| Compound | Symmetry | Method | Width of hyperbolic range [eV] | Mean interband ε2 from 800 to 2500 nm |
|---|---|---|---|---|
| BaIn₇ | P4/mmm, no. 123 | DFT (r2SCAN) | 0.00 | 36 |
| TiTa2Nb5 | I4/mmm | DFT (r2SCAN) | 0.00 | 30 |
| MgAu₄Zn₂Al | R3̄m, no. 166 | DFT (r2SCAN) | 0.00 | 24 |
| Sc₂PdGa₈ | P4/mmm, no. 123 | DFT (r2SCAN) | 0.00 | 39 |
| CaMnC | P4/nmm, no. 129 | r2SCAN+rVV10 | 0.00 | 28 |
| AgAuZn₆ | P6̄m2, no. 187 | DFT (r2SCAN) | 0.00 | 15 |
| PdAu₂Ga₈ | C2/m, no. 12 | DFT (r2SCAN) | 0.00 | 64 |
| Sc2CoNiAl4 | Amm2 | DFT (r2SCAN) | 0.00 | 30 |
| Mg₃Zn₈Sn | P3m1, no. 156 | DFT (r2SCAN) | 0.00 | 111 |
| W₃Rh₅ | Cmmm, no. 65 | DFT (r2SCAN) | 0.00 | 69 |
| NiPdGa | P4/nmm, no. 129 | DFT (r2SCAN) | 0.00 | 23 |
| MnAgZn | P4/nmm, no. 129 | DFT (r2SCAN) | 0.00 | 48 |
| CaScPt | Pnma, no. 62 | DFT (r2SCAN) | 0.00 | 28 |
| CaNi₄Ga₈ | I4/mmm, no. 139 | DFT (r2SCAN) | 0.00 | 42 |
| TaVW₄ | P4/mmm, no. 123 | DFT (r2SCAN) | 0.00 | 39 |
| Ba2SbSe3 | Immm | r2SCAN+rVV10 | 1.02 | 9.3 |
| FeCo8 | I4/mmm | DFT (r2SCAN) | 0.00 | 28 |
| LaNi₃Pd₂ | P6/mmm, no. 191 | DFT (r2SCAN) | 0.00 | 34 |
| FeCu₃ | P4/mmm, no. 123 | DFT (r2SCAN) | 0.00 | 54 |
| Ca₂PdZn₁₆ | R3m, no. 160 | DFT (r2SCAN) | 0.00 | 63 |
| VNi2Pd | I4/mmm | DFT (r2SCAN) | 0.00 | 49 |
| CaIr₂Al₂ | P4/mbm, no. 127 | DFT (r2SCAN) | 0.00 | 21 |
| Y2Rh4GaGe3 | P-4m2 | DFT (r2SCAN) | 0.00 | 37 |
| Ba₄TeI₄ | C2/m, no. 12 | r2SCAN+rVV10 | 0.07 | 5.7 |
| Sr₂RhPt₃In₄ | P4̄m2, no. 115 | DFT (r2SCAN) | 0.00 | 46 |
| Ag₆Al₅ | Cm, no. 8 | DFT (r2SCAN) | 0.00 | 72 |
| Ni12As5 | I4/m | DFT (r2SCAN) | 0.00 | 40 |
| La₃Au₄Zn₄ | Immm, no. 71 | DFT (r2SCAN) | 0.00 | 45 |
| La₈CoRu₂ | C2/m, no. 12 | DFT (r2SCAN) | 0.00 | 45 |
| La₂Ag₃Zn | Pmm2, no. 25 | DFT (r2SCAN) | 0.00 | 45 |
| SrRhPtGa₂ | P4/nmm, no. 129 | DFT (r2SCAN) | 0.00 | 33 |
| Tb₉Sb₅O₅ | P4/n, no. 85 | DFT (r2SCAN) | 0.35 | 2.8 |